Computed values

a bilayer of H-MoSTe (S-Mo-Te from the bottom) in AbA BaB stacking, sites lettered from the bottom, anions in capitals / rev-vdW-DF2 (remark: not checked against measurements; rough, as the gap is nearly or fully closed) / computed band gap 0.01 eV